First-principles data

Compound, Symmetry, System, Theory, Remark, Result
orthorhombic ordered Sn0.5Si2.5C, No. 25, shear strain of +5.4% between the [010] and [100] directions, SCAN+rVV10, doubtful, Im(ñ) at 589 nm 3.799
monoclinic Co6CuAu, No. 10, -, N12, -, net spin moment 1.17 μB/atom
hexagonal SrAu3Ga2, No. 191, -, DFT-LDA, -, density of states within about 0.2 eV of the Fermi energy 0.428 states/eV per atom
cubic BaLu2O4, No. 227, -, r²SCAN, -, hole eff. mass (directional harmonic avg.) 1.428 m₀
monoclinic Y4Au4SiGe3, No. 8, "(010) biaxial strain, ε_∥ = +2.4%, ε_⊥ = 0", HSE, -, calculated E_gap 0.00 eV
hexagonal HfPo, No. 194, -, r²SCAN, -, bulk modulus B 86 GPa
monoclinic FeCo3Pt, No. 11, (001) in-plane biaxial strain of -0.75%, GGA-PBEsol, -, a-axis length 5.633 Å; cell length b 3.570 Å; c-axis length 5.759 Å; density 12.27 g/cm³; average nearest-neighbour interatomic distance 2.431 Å; distance from cobalt to the closest atom in its first coordination shell 2.392 Å
tetragonal NpNi2Si2, No. 139, (110) in-plane biaxial strain of +2.25%, r²SCAN, -, density of states within about 0.4 eV of the Fermi energy 0.827 states/eV per atom; spin polarization around the Fermi energy -10.17 %
Mn5Fe4Rh, P4/mmm, -, PET-OMat-S (machine-learned potential), -, lowest optical phonon frequency at Γ (imaginary shown as negative) 80.69 cm^-1
rhombohedral Y2Zn17, No. 166, -, revTPSS, -, reflectance at 589 nm 62.63 %; refractive index at a wavelength of 589 nm 4.268; Im(ñ) at 589 nm 4.235; refractive index at a wavelength of 193 nm 0.426; Im(ñ) at 193 nm 2.082
InGa2Al3P6, R3, -, GFN1-xTB (tight binding), -, lowest optical phonon frequency at Γ (imaginary shown as negative) 71.86 cm^-1
monoclinic MoAu4, No. 12, "(010) biaxial strain, ε_∥ = +2%, ε_⊥ = 0", GGA-PBEsol, -, net spin moment 0.00 μB/atom